Calculated properties

When an O atom (bonded to 1 In, 1 Ga and 2 Zn; 2.89 Å from the defect) at an O vacancy holding one H (charge -1; as H on metal; the missing O was bonded to 1 Ga and 2 Zn; nearest metals Ga at 1.8 Å, Zn at 2.0 Å, Zn at 2.7 Å, Ga at 3.0 Å and Ga at 3.3 Å) in amorphous InGaZnO4 (cooled at 3 K/ps) is calculated with r2SCAN (remark: such values missed their lab check; a learned potential made the glass; metals trap two of the electrons, and in HSE06 such forms are almost never as stable as charge +1; includes a lasting rearrangement of the glass), the quadrupole coupling C_Q of ¹⁷O is -2.30 MHz and the field-gradient asymmetry η is 0.41.